Computed values

formula, case, theory, remark, "interstitial-solute surface segregation energy, bulk Ru reference, as-cleaved solute position (negative for favorable segregation) [eV]"
H at the Σ7 (21-30)[0001] symmetric tilt grain boundary in hcp Ru, one solute atom per 0.61 nm², r²SCAN, not checked against measurements; the host has moments that may be an artifact, -0.85